Calculated properties

crystal & space group & case & functional & remark & calculated bandgap energy [eV] & experiment \\
\hline
SrCaTe4 (100) surface & P4/nbm & 3.4 Å film & DFT (LDA) & - & 0.69 & - \\
YMn4Si2 & Cmmm & - & r²SCAN+rVV10 & - & 0.00 & - \\
UB2O6 & C2/c & sheet, 2 layers & rVV10 & - & 2.36 & - \\
Cd5SSe4 & I-4m2 & (100) surface, 4.3 Å film & r²SCAN+rVV10 & - & 2.23 & - \\
In4P3As (11-20) surface & P3m1 & 4.2 Å film & r²SCAN+D3(BJ)-ATM & - & 2.24 & - \\
NbMo3 (110) surface & Fm-3m & 11.2 Å film & DFT-HSE06 & - & 0.00 & - \\
Sn4S5 (001) surface & I4/m & 8.3 Å film & DFT (LDA) & - & 0.00 & - \\
Cu4Ge2SeSTe4 & Cm & - & HSE12s & - & 0.00 & - \\
Nb4Ir5 & I4/mmm & - & PBEsol+DMFT & - & 0.00 & - \\
Ge3Pb5 & Fmm2 & - & DFT-r2SCAN & - & 0.00 & - \\
Ag2SiTe3 & Cm & - & HSEsol & - & 0.00 & - \\
ScSbSe & - & (110) film, about 11 Å thick (on the ordered crystal's own axes), with In for the outermost Sc & DFT-HSE06 & - & 0.00 & - \\
Na2LiRhH6 & Fm-3m & - & mBEEF & - & 3.72 & - \\
Fe7Co & P4/mmm & - & PBEsol+DMFT & - & 0.00 & - \\
MnPt7Si2 & I4/mmm & (100) surface, 7.9 Å film & DFT-r2SCAN & not the ground state & 0.00 & - \\
Pd2ZnIn2 (100) surface & P4/mbm & 10.3 Å film & DFT-HSE06 & - & 0.00 & - \\
monoclinic HfO2 (100) surface & - & 5.0 Å film & sX-LDA & - & 4.79 & bulk HfO2 (monoclinic, P21/c): band gap 5.8 eV \\
RbKCaH4 (100) surface & I4mm & 6.6 Å film & DFT (LDA) & - & 2.80 & - \\
In4Al4N2As3P3 & Cm & - & mBEEF & - & 0.00 & - \\
Cs2TlAs & P21/m & - & HSE12s & - & 0.34 & - \\
HfTiO4 & I41md & - & PBE0 & - & 4.80 & HfTiO4 (orthorhombic, Pbcn): optical gap 3.42 eV (film, annealed, indirect allowed transition, XPS Hf:Ti 0.38:0.62, optical absorption) \\
Rb2CuAuCl6 & I4/mmm & - & DFT-HSE06 & - & 1.26 & - \\
NiAgAl2 & Fm-3m & - & DFT-HSE06 & - & 0.00 & - \\
Ba2TaN3 (001) surface & C2/c & 6.6 Å film & rev-vdW-DF2 & - & 1.49 & - \\